Computed values

Calculations on Zr adatom on a free-standing InSe monolayer containing a single top-layer Se vacancy with HSE06+rVV10 on r2SCAN+rVV10 geometries (remark: not checked against measurements; from below, a trap on the path costs more to leave; leaving the opening costs more) yield a barrier to pass through the sheet from where it lands (from above) of 0.77 eV and a barrier to pass through the sheet from where it lands (from below) of 0.56 eV.